Computed values

GaAlN2 [Cm], +1.5% biaxial strain in the (100) plane
functional: DFT-r2SCAN
hole conductivity effective mass (directional harmonic mean): 0.558 m_e
ΔE vs. the undeformed cell: 6.804 meV atom⁻¹
mean in-plane stress σ∥ (positive = tensile): 6.706 GPa

Li6UO6 [R-3m], +2% biaxial strain in the (0001) plane
functional: DFT-r2SCAN
remark: doubtful
hole conductivity effective mass (directional harmonic mean): 2.526 m_e